Simulation summary

| compound | symmetry | functional | result |
|---|---|---|---|
| CsFe(SeO4)2 | P-3m1, #164 | r2SCAN+U | calculated density 3.63 g/cm³; ΔE vs. competing phases 46 meV/atom |
| LiScCl2 | P63/mmc | r2SCAN | calculated density 2.92 g/cm³; ΔE vs. competing phases 197 meV/atom; E_coh 3.73 eV atom⁻¹ |